Calculated properties

Compound & Symmetry & System & Method & Remark & Result \\
\hline
thorium monosilicide & Cmcm, No. 63 & (010) surface & r²SCAN & - & r2SCAN-calculated energy of nondissociative adsorption of N$_{2}$ -1.31 eV \\
Pr$_{4}$O$_{5}$ & I4/m, No. 87 & - & r²SCAN & - & bulk elastic modulus 119 GPa \\
InAsSe3 & Cmc21 & - & rev-vdW-DF2 & - & mass density 5.69 g/cc; signed distance to the hull of all other phases (positive above) -6 meV/atom \\
Hg$_{3}$Zn$_{7}$Si$_{10}$As$_{20}$ & C2, No. 5 & (112) surface & r²SCAN & may be polar & surface formation energy 0.78 J/m^2 \\